First-principles data

HSE06+D3(BJ)//r²SCAN+rVV10 predicts that a single Al adatom on bare rutile TiO2(110) (unreacted with the surface) (remark: the same calculation in r2SCAN+rVV10 missed its lab check; an atom lies within the surface; the intact adatom is only metastable; the program warned about an electronic state; depends on the slab's thickness) has an adatom binding energy Eb, free-atom reference (positive = bound) of 4.77 eV.
GGA-PBEsol predicts that a single Co adatom on hydroxylated monoclinic HfO2(-111), with 2.3 terminal OH and 2.3 bridging OH per nm² (non-reacted adsorption configuration) (remark: the same calculation in r2SCAN+rVV10 missed its lab check) has an adatom binding energy Eb, free-atom reference (positive = bound) of 2.87 eV.